DFT results

strontium orthoplumbate (#11) by PBEsol (remark: doubtful) → harmonic mean of the directional hole effective masses 2.922 m₀
MgScInS4 (#74) by PBEsol → harmonic mean of the directional hole effective masses 0.411 m₀, modulus of rigidity (Hill average) 26.83 GPa, modulus of elasticity (Hill average) 71.88 GPa, Poisson's ratio (Hill) 0.340, polycrystalline longitudinal elastic wave velocity vl 5.656 km/s
CdZn7Te8 (P3m1) by r2SCAN+D3(BJ) → harmonic mean of the directional hole effective masses 0.382 m₀
HfZrPtS6 (#8) by rVV10 → harmonic mean of the directional hole effective masses 0.932 m₀